According to DFT (PBE), cubic CoPb₂TeO₆ (biaxially strained by +3% in the (001) plane, cell otherwise fixed) (remark: not the ground state) has an average nearest-neighbor distance of 2.170 Å, a shortest Pb nearest-neighbour distance of 2.901 Å and a largest Pb–ligand distance in the first coordination shell of 2.942 Å.